According to DFT-PBEsol, Nb2CoNiSi4 [Pm, monoclinic] has an average DOS within approximately ±0.2 eV of the Fermi level of 0.423 states/eV per atom.